Computed values

PBE run on RuPdSi4 in R-3m, neutral interstitial hydrogen, supercell size: 24 atoms finished: largest host-atom relaxation distance = 0.563 Å
PBE run on TaRuN in P4/nmm, neutral ruthenium vacancy, supercell size: 24 atoms finished: largest host-atom relaxation distance = 0.076 Å
LDA run on W2MoN3 in P-6m2, neutral interstitial carbon, supercell size: 24 atoms finished: largest host-atom relaxation distance = 0.517 Å
PBEsol run on LaYTa2O8 in P2, neutral interstitial tantalum, supercell size: 24 atoms finished: largest host-atom relaxation distance = 0.311 Å
r2SCAN run on InGa3N4 in P3m1, neutral interstitial hydrogen, supercell size: 32 atoms finished: largest host-atom relaxation distance = 0.338 Å
PBEsol run on Ge3Si3N8 in Imm2, neutral interstitial oxygen, supercell size: 28 atoms finished: largest host-atom relaxation distance = 0.495 Å
PBE+D3(BJ) run on WMoSe4 in P-6m2, neutral interstitial copper, supercell size: 24 atoms finished: largest host-atom relaxation distance = 0.219 Å
rev-vdW-DF2 run on TaMoS4 in P-6m2, neutral interstitial copper, supercell size: 24 atoms finished: largest host-atom relaxation distance = 0.218 Å
PBE run on alpha-aluminum sulfide, neutral interstitial oxygen, supercell size: 30 atoms finished: largest host-atom relaxation distance = 1.517 Å
PBE run on HfZr3O8 in Pmm2, neutral oxygen vacancy (site 4 of 6), supercell size: 24 atoms finished: largest host-atom relaxation distance = 0.130 Å
PBE run on Zn4SSe2Te in P3m1, neutral interstitial selenium, supercell size: 32 atoms finished: largest host-atom relaxation distance = 1.045 Å
PBEsol run on Hf4SnGeSi2O16 in P-4m2, neutral interstitial oxygen, supercell size: 24 atoms finished: largest host-atom relaxation distance = 0.771 Å
r2SCAN run on CuPt-ordered GaInAs2, neutral interstitial indium, supercell size: 28 atoms finished: largest host-atom relaxation distance = 1.509 Å
rVV10 run on Ge2Sc2Te5 in P-3m1, neutral interstitial hydrogen, supercell size: 36 atoms finished: largest host-atom relaxation distance = 0.111 Å
r2SCAN run on Al2PAs in Cm, neutral interstitial phosphorus, supercell size: 36 atoms finished: largest host-atom relaxation distance = 0.484 Å
PBEsol run on GeSi7 in P3m1, neutral interstitial silicon, supercell size: 32 atoms finished: largest host-atom relaxation distance = 0.167 Å
PBEsol run on Ga2Al2N3P in P3m1, neutral Ga-on-Al antisite (next to 1 N), 32-atom cell finished: largest host-atom relaxation distance = 0.034 Å
PBEsol run on CuPt-ordered InAlP2 in R3m, neutral interstitial lithium, supercell size: 28 atoms finished: largest host-atom relaxation distance = 0.069 Å
rev-vdW-DF2 run on tungsten dioxide in P63/mmc, neutral interstitial copper, supercell size: 24 atoms finished: largest host-atom relaxation distance = 0.839 Å
r2SCAN run on aluminum selenide in R3, neutral interstitial selenium, supercell size: 30 atoms finished: largest host-atom relaxation distance = 1.742 Å
PBEsol run on KSb2 in Fd-3m, neutral interstitial oxygen, supercell size: 24 atoms (remark: doubtful: the cell's symmetry or starting geometry may have kept it from a lower structure) finished: largest host-atom relaxation distance = 0.253 Å
PBEsol run on alpha-gallium nitride, neutral interstitial hydrogen, supercell size: 36 atoms finished: largest host-atom relaxation distance = 0.463 Å
PBE run on Mg14AlBi in P-6m2, neutral Al interstitial, 32-atom cell finished: largest host-atom relaxation distance = 1.010 Å
rVV10 run on TiMoS2Se2 in P3m1, neutral interstitial molybdenum, supercell size: 24 atoms finished: largest host-atom relaxation distance = 3.034 Å